Calculated properties

At the DFT-r2SCAN level, BaV2As2 (I4/mmm, No. 139) shows a highest spin moment in any atom-centred sphere of 1.55 μB.